Computed values

Si–Si oxidation in SiH(SiH₃)₂–SiH₃ (Si cluster model) by CH3COOOH(aq), 3 additional explicit water molecules, 1 M etchant, single-step oxidation; DLPNO-CCSD(T)/CBS//B3LYP-D4 plus ωB97M-V/SMD solvation (remark: this method missed its lab check); ΔG(separated reactants → reactant complex) at 25 °C 24.2 kJ mol⁻¹; Gibbs energy of the transition state relative to the separated reactants (2 Si-O bonds form, Si-Si breaks, O-O breaks and 2 H transfers, 25 °C) 110.8 kJ/mol; Gibbs energy ΔG of the post-reactive complex relative to the reactants at infinite separation (25 °C) -457.4 kJ mol⁻¹
cleavage of the Zn–O bond in the Zn(OH)(H₂O)₂–OZn(OH)(H₂O)₂ cluster (a model of In, Ga, Zn or Sn oxide, e.g. IGZO or ITO) by aqueous HF₂⁻, 3 added explicit waters, c(etchant) = 1 mol/L, via initial addition of the new group to the metal; LC-ωPBE-D3(BJ)/SMD//B3LYP-D4 (remark: this method missed its lab check; includes the metal's uptake of water; the metal may hold too few waters; forms with a further bridge, which can be much lower, were left out); ΔG(separated reactants → reactant complex) at 25 °C -29.5 kJ mol⁻¹; Gibbs free energy change at 25 °C from the separated reactants to transition state 1 (Zn-F bond-forming step) -11.0 kJ mol⁻¹; free energy at 25 °C of the intermediate with the bond unbroken and a new non-aqua ligand on the metal centre, relative to the isolated reactants -29.4 kJ mol⁻¹; Gibbs energy of the second transition state relative to the separated reactants (Zn-O forms and Zn-O breaks, 25 °C) 17.2 kJ/mol; Gibbs energy ΔG of the post-reactive complex relative to the reactants at infinite separation (25 °C) -16.5 kJ mol⁻¹
Si-O bond breaking by HCl(aq) in SiO₂ modeled as a Si(OSiH₃)₂(OH)-OSiH₃ cluster, 3 more waters included explicitly, 1 mol dm⁻³ etchant with its components already associated, proceeds directly with no adduct; r²SCAN-D4/SMD//B3LYP-D4 (remark: this method missed its lab check); ΔG(separated reactants → reactant complex) at 25 °C 19.8 kJ mol⁻¹; Gibbs energy at 25 °C of the activated complex (formation of Si–Cl, rupture of Si–O, 2 hydrogen transfers) taking the separated reactants as zero 96.5 kJ mol⁻¹; Gibbs energy ΔG of the post-reactive complex relative to the reactants at infinite separation (25 °C) 65.9 kJ mol⁻¹
the aqueous cleavage of the Si-O bond of Si(OH)3-OH by NH2OH (by its O), 3 further explicit waters, etchant at 1 mol/L, associative path; ωB97M-V/SMD//B3LYP-D4 (remark: this method missed its lab check); ΔG(separated reactants → reactant complex) at 25 °C 22.6 kJ mol⁻¹; Gibbs free energy change at 25 °C from the separated reactants to transition state 1 (Si-O bond-forming step) 49.3 kJ mol⁻¹; Gibbs free energy of the first intermediate (adduct) relative to the separated reactants at 25 °C 38.9 kJ mol⁻¹; Gibbs energy ΔG of transition state 2 (transfer of hydrogen) relative to the infinitely separated reactants at 25 °C 75.1 kJ mol⁻¹; relative Gibbs energy of the adduct INT2 (25 °C, separated reactants as zero) 69.7 kJ mol⁻¹; Gibbs energy ΔG of the post-reactive complex relative to the reactants at infinite separation (25 °C) 26.2 kJ mol⁻¹
aqueous-phase hydrolysis of the Si-O linkage by H₃O⁺ in the Si(OH)₃-OSiH₃ cluster representing SiO₂, 1 further explicit water, etchant at 1 mol/L, associative path; r²SCAN-D4/SMD//B3LYP-D4 (remark: this method missed its lab check; with so few waters the separated reactants lie too high, so the etchant seems too reactive); ΔG(separated reactants → reactant complex) at 25 °C 20.4 kJ mol⁻¹; ΔG(INT) vs. separated reactants (adduct, 25 °C) 80.0 kJ mol⁻¹; Gibbs energy ΔG of the post-reactive complex relative to the reactants at infinite separation (25 °C) 47.4 kJ mol⁻¹
aqueous oxidation of the Ge-Ge bond of GeH3-GeH3 (a cluster model of germanium) by HO2⁻, 3 additional explicit water molecules, 1 M etchant, single-step oxidation; LC-ωPBE-D3(BJ)/SMD//B3LYP-D4 (remark: this method missed its lab check); ΔG(separated reactants → reactant complex) at 25 °C 15.9 kJ mol⁻¹; Gibbs energy of the transition state relative to the separated reactants (2 Ge-O bonds form, Ge-Ge breaks, O-O breaks and H transfer, 25 °C) 150.5 kJ/mol; Gibbs energy ΔG of the post-reactive complex relative to the reactants at infinite separation (25 °C) -324.4 kJ mol⁻¹
aqueous oxidation of the Si-Si bond of SiH2(OH)-SiH2CH3 (a cluster model of carbon-doped silicon) by HO2⁻, 3 more waters included explicitly, 1 mol dm⁻³ etchant, oxidation proceeds stepwise; ωB97M-V/C-PCM//B3LYP-D4 (remark: this method missed its lab check); ΔG(separated reactants → reactant complex) at 25 °C -12.6 kJ mol⁻¹; Gibbs free energy change at 25 °C from the separated reactants to transition state 1 (Si-O bond-forming step) 16.4 kJ mol⁻¹; ΔG(INT) vs. separated reactants (adduct, 25 °C) -4.5 kJ mol⁻¹; relative Gibbs energy of TS2 at 25 °C (forming Si-O, breaking Si-Si and O-O, transferring H, separated reactants = 0) 20.4 kJ mol⁻¹; Gibbs energy ΔG of the post-reactive complex relative to the reactants at infinite separation (25 °C) -565.4 kJ mol⁻¹
the aqueous cleavage of the Si-N bond of Si(CH2SiH3)(OH)2-NHSiH3 (a cluster model of SiCN) by OH⁻, 3 further explicit waters, etchant at 1 mol/L, associative path; ωB97M-V/C-PCM//B3LYP-D4 (remark: this method missed its lab check); ΔG(separated reactants → reactant complex) at 25 °C -9.9 kJ mol⁻¹; Gibbs free energy change at 25 °C from the separated reactants to transition state 1 (Si-O bond-forming step) 45.7 kJ mol⁻¹; ΔG(INT) vs. separated reactants (adduct, 25 °C) 24.7 kJ mol⁻¹; ΔG_TS2 (Si-N breaking + H transfer, T = 25 °C, relative to the free reactants) 61.3 kJ mol⁻¹; Gibbs energy ΔG of the post-reactive complex relative to the reactants at infinite separation (25 °C) -38.7 kJ mol⁻¹
Si(CH₃)₂(OH)–OSi(OH)₃ + H₃PO₄ (aqueous Si–O cleavage, low-k organosilicate cluster model), 1 M etchant, +3 explicit H2O, direct reaction, no adduct formed; LC-ωPBE-D3(BJ)/SMD//B3LYP-D4 (remark: this method missed its lab check; a structure keeps a stray imaginary mode); ΔG(separated reactants → reactant complex) at 25 °C 5.9 kJ mol⁻¹
aqueous cleavage of the Si-Si bond of Si(SiH3)(PH2)(OH)-SiH3 (a cluster model of silicon with phosphorus) by water, microsolvated by 3 additional waters, in pure water, associative channel; PBE0-D3(BJ)/SMD//B3LYP-D4 (remark: this method missed its lab check); ΔG(separated reactants → reactant complex) at 25 °C 8.9 kJ mol⁻¹; ΔG(INT) vs. separated reactants (adduct, 25 °C) 88.3 kJ mol⁻¹; TS2 free energy relative to the sum of the isolated reactants (Si-Si breaking, transfer of 2 H, T = 25 °C) 105.1 kJ mol⁻¹; Gibbs energy ΔG of the post-reactive complex relative to the reactants at infinite separation (25 °C) -60.2 kJ mol⁻¹
aqueous reaction of HF₂⁻ with [B(OH)F₂-OSiH₃]⁻ (a cluster representing borosilicate glass) that breaks the B–O bond, explicit solvation by 3 extra waters, 1 molar etchant, dissociative channel; DLPNO-CCSD(T)/CBS//B3LYP-D4 plus ωB97M-V/SMD solvation (remark: this method missed its lab check; continuum solvation is poor at so high a charge); ΔG(separated reactants → reactant complex) at 25 °C 24.6 kJ mol⁻¹; G_rel of the intermediate (bond cleaved without replacement, T = 25 °C, isolated reactants as zero) 87.7 kJ mol⁻¹; Gibbs energy ΔG of the post-reactive complex relative to the reactants at infinite separation (25 °C) 10.1 kJ mol⁻¹
Si–C bond scission by water in the low-k SiOCH cluster model Si(OSiH₃)(OH)₂–CH₃ under aqueous conditions, microsolvated by 3 additional waters, in pure water, associative channel; ωB97M-V/SMD//B3LYP-D4 (remark: this method missed its lab check); ΔG(separated reactants → reactant complex) at 25 °C 13.3 kJ mol⁻¹; Gibbs free energy of the first intermediate (adduct) relative to the separated reactants at 25 °C 106.4 kJ mol⁻¹; G(TS2, 2 H transfers) − G(separated reactants) at 25 °C 110.3 kJ mol⁻¹; relative Gibbs energy of the adduct INT2 (25 °C, separated reactants as zero) 59.2 kJ mol⁻¹; Gibbs energy of the third transition state relative to the separated reactants (Si-C breaks and 2 H transfers, 25 °C) 199.3 kJ/mol; Gibbs energy ΔG of the post-reactive complex relative to the reactants at infinite separation (25 °C) -76.4 kJ mol⁻¹
oxidation of the Si–C bond in Si(OH)₃-CH₃ (a cluster model of a low-k organosilicate dielectric) by aqueous H₂O₂, 3 more waters included explicitly, 1 mol dm⁻³ etchant, oxidation proceeds stepwise; PBE0-D3(BJ)/SMD//B3LYP-D4 (remark: this method missed its lab check); ΔG(separated reactants → reactant complex) at 25 °C 13.9 kJ mol⁻¹; ΔG(INT) vs. separated reactants (adduct, 25 °C) 101.5 kJ mol⁻¹; Gibbs energy of the second transition state relative to the separated reactants (C-O forms, Si-C breaks and O-O breaks, 25 °C) 159.3 kJ/mol; Gibbs energy ΔG of the post-reactive complex relative to the reactants at infinite separation (25 °C) -315.8 kJ mol⁻¹
aqueous-phase scission of the Si-C linkage by F⁻ in the Si(CH₃)₂(OH)-CH₃ cluster representing a low-κ organosilicate dielectric, 1 M etchant, +3 explicit H2O, direct reaction, no adduct formed; LC-ωPBE-D3(BJ)/SMD//B3LYP-D4 (remark: this method missed its lab check); ΔG(separated reactants → reactant complex) at 25 °C 29.7 kJ mol⁻¹; Gibbs energy of the transition state relative to the separated reactants (Si-F forms, Si-C breaks and H transfer, 25 °C) 186.8 kJ/mol; Gibbs energy ΔG of the post-reactive complex relative to the reactants at infinite separation (25 °C) -50.1 kJ mol⁻¹
the aqueous cleavage of the Si-O bond of SiF3-OSi(OH)3 (a cluster model of SiO2) by HF with H3PO4, 3 further explicit waters, etchant at 1 mol/L, its parts already together, associative path; LC-ωPBE-D3(BJ)/SMD//B3LYP-D4 (remark: this method missed its lab check); ΔG(separated reactants → reactant complex) at 25 °C 25.1 kJ mol⁻¹; free energy of TS1 (Si–F formation with H transfer) relative to the isolated reactants at 25 °C 32.6 kJ mol⁻¹; Gibbs free energy of the first intermediate (adduct) relative to the separated reactants at 25 °C 5.5 kJ mol⁻¹; Gibbs free energy of TS2 (Si–O bond formation) relative to the separated reactants at 25 °C 30.1 kJ mol⁻¹; relative Gibbs energy of the adduct INT2 (25 °C, separated reactants as zero) 12.5 kJ mol⁻¹; ΔG(INT3, adduct) vs. separated reactants at 25 °C 12.8 kJ mol⁻¹
the aqueous cleavage of the Si-H bond of SiH(SiH3)2-H (a cluster model of silicon) by OH⁻, 1 further explicit water, etchant at 1 mol/L, associative path; ωB97M-V/C-PCM//B3LYP-D4 (remark: this method missed its lab check; with so few waters the separated reactants lie too high, so the etchant seems too reactive); ΔG(separated reactants → reactant complex) at 25 °C 30.7 kJ mol⁻¹; Gibbs free energy change at 25 °C from the separated reactants to transition state 1 (Si-O bond-forming step) 21.1 kJ mol⁻¹; ΔG(INT) vs. separated reactants (adduct, 25 °C) -14.9 kJ mol⁻¹; free energy of the second transition state (Si–H bond breaking and hydrogen transfer) with respect to the isolated reactants at 25 °C 23.6 kJ mol⁻¹; Gibbs energy ΔG of the post-reactive complex relative to the reactants at infinite separation (25 °C) -76.8 kJ mol⁻¹